Computed values

Formula	System	Method	Remark	Result
amorphous Ga2O3	O atom (neighbours Ga at 1.91 Å (which has 5 O), Ga at 1.93 Å (5 O), Ga at 1.94 Å (5 O)), defect-free, quenched sample 5, 1 eV broadening, energy scale calibrated to ZnO's measured peak	r2SCAN with half a core hole	such values missed their lab check; a learned potential made the glass	onset of the O K-edge absorption (where the cross-section reaches 0.25 Mb) 532.55 eV; centroid of the O K-edge absorption (over 528 to 548 eV) 539.48 eV; peak energy of the O K-edge absorption (1st of 5 peaks) 535.2 eV; peak energy of the O K-edge absorption (2nd of 5 peaks) 536.7 eV; peak energy of the O K-edge absorption (3rd of 5 peaks) 540.0 eV; peak energy of the O K-edge absorption (4th of 5 peaks) 543.0 eV
the gas-phase insertion SiH2Cl2 + GeH2 → GeH3SiHCl2	-	ωB97M-V//ωB97X-D3(BJ)	-	Eckart tunneling factor at the highest transition state (100 °C) 1; Eckart tunneling factor at the highest transition state (200 °C) 1; Eckart tunneling factor at the highest transition state (300 °C) 1; Eckart tunneling factor at the highest transition state (400 °C) 1
Ge(111) with one H bonded to every outermost Ge atom	etch step I(g) → I (on the site's own Ge), with none of the surface's bonds parted (the first reaction of I• near the Ge-Ge back bond of (*Ge)3GeI), surface area of 1.25 nm² per cell	r2SCAN+rVV10	not checked against measurements; without the halogen atom's spin-orbit coupling	adsorption energy before reaction (negative if bound) -0.55 eV
ZrSSe (Se-Zr-S from the bottom) on ZrS2 bilayer in AbC BcA stacking	atomic planes listed from the bottom, A/B/C for anions, layers strained to share one in-plane unit cell	DFT (LDA)	not checked against measurements	valence band maximum relative to the vacuum above -5.822 eV; conduction band minimum relative to the vacuum above -5.547 eV